DFT results

Co4 Ga1 Y1 (space group F-43m) | r²SCAN | free-carrier plasma frequency 3.85 eV | v<sub>F</sub>,rms 2.57 ×10⁵ m/s | resistivity–mean free path product (ρλ) 9.74 ×10⁻¹⁶ Ω m² | current spin polarization 16 %
Ba1 O6 Ti4 (space group Pmm2) | HSE06 | max. abs. magnetic moment per Ti atom (within atomic spheres) 0.64 μB
LaMg3Ge2 (space group C2/m) | r²SCAN | Ge–Ge nearest-neighbor distance 2.53 Å | closest Mg–Ge contact distance 2.68 Å | closest La–Ge contact distance 3.19 Å
C13H10BrN3O (space group P-1) | r²SCAN+rVV10 shifted to the HSE06 gap | static index of refraction (electronic only) 1.84 | electronic contribution to the dielectric constant 3.37 | real part of the complex refractive index at 589 nm 1.89 | long-wavelength Δn 0.412 | birefringence Δn at 589 nm 0.475 | Abbe number (ν<sub>d</sub>) 20